Computed values

## w-Al0.67Sc0.33N(0001) capacitor (Mo(110) electrodes, shorted, V = 0), 8 cation planes thick, ordered alloy with zigzag chains of the rarer cation, bcc Mo strained to fit the film, abrupt single-domain model, with Al in place of the metal of the electrode's first plane at its top interface
r²SCAN+rVV10 results
remark: not checked against measurements; an electrode reconstructed; such voltages were far off in lab checks, mostly with the wrong sign
built-in bias from the top-minus-bottom electron barrier difference at zero electric displacement: -0.20 V

## a shorted capacitor of polar (Pca21) Hf0.5Zr0.5O2 (001) between Mo(110) electrodes, 8 cation planes thick, ordered alloy, bcc Mo strained to fit the film, abrupt single-domain model, polarization counted from cubic fluorite, with Nb in place of the metal of the electrode's first plane at its top interface
r²SCAN+rVV10 results
remark: not checked against measurements; such voltages were far off in lab checks, mostly with the wrong sign
built-in bias from the top-minus-bottom electron barrier difference at zero electric displacement: -0.46 V

## short-circuited RuAl(110)/Hf0.5Zr0.5O2(001)/RuAl(110) capacitor with a ferroelectric Pca2_1 film, 8 cation planes thick, ordered alloy, CsCl-type RuAl strained to fit the film, abrupt single-domain model, polarization counted from cubic fluorite, with 1/2 O removed for each outermost cation at its top interface
r²SCAN+rVV10 results
remark: not checked against measurements; such voltages were far off in lab checks, mostly with the wrong sign
built-in bias from the top-minus-bottom electron barrier difference at zero electric displacement: -0.19 V

## zero-bias junction of FE Hf0.5Zr0.5O2(001) (Pca2_1) with N-terminated TiN(111) on both sides, 8 cation planes thick, ordered alloy, rock-salt TiN strained to fit the film, abrupt single-domain model, polarization counted from cubic fluorite, with 1 O added for each outermost cation at its top interface
PBEsol on r²SCAN+rVV10 geometries results
remark: not checked against measurements; an electrode reconstructed; sensitive to spin; such voltages were far off in lab checks, mostly with the wrong sign
built-in bias from the top-minus-bottom electron barrier difference at zero electric displacement: -0.19 V

## short-circuited W(110)/Pca2_1-Hf0.5Zr0.5O2(001)/W(110) heterostructure, 8 cation planes thick, ordered alloy, bcc W strained to fit the film, abrupt single-domain model, polarization counted from cubic fluorite, with Al in place of all the outermost cations and 1/2 O removed for each outermost cation at its top interface
r²SCAN+rVV10 results
remark: not checked against measurements; such voltages were far off in lab checks, mostly with the wrong sign
built-in bias from the top-minus-bottom electron barrier difference at zero electric displacement: 0.26 V

## w-Al0.67Sc0.33N(0001) capacitor (Pt(111) electrodes, shorted, V = 0), 8 cation planes thick, ordered alloy with zigzag chains of the rarer cation, fcc Pt strained to fit the film, single domain, with 1/3 O added for each outermost cation at its top interface
LDA on r²SCAN+rVV10 geometries results
remark: not checked against measurements; an interface reacted; such voltages were far off in lab checks, mostly with the wrong sign
built-in bias from the top-minus-bottom electron barrier difference at zero electric displacement: -0.64 V

## a shorted capacitor of wurtzite Al0.67Sc0.33N (0001) between Ti-ended TiN(111) electrodes, 8 cation planes thick, ordered alloy with zigzag chains of the rarer cation, rock-salt TiN strained to fit the film, single domain, with 1/3 O added for each outermost cation at its top interface
RPBE on r²SCAN+rVV10 geometries results
remark: not checked against measurements; the electrode is strained by up to 5.6%; an interface reacted; sensitive to spin; carriers spilled into the film in r2SCAN+rVV10, so barriers and fields reflect a pinned band edge, not the interface; such voltages were far off in lab checks, mostly with the wrong sign
built-in bias from the top-minus-bottom electron barrier difference at zero electric displacement: -0.48 V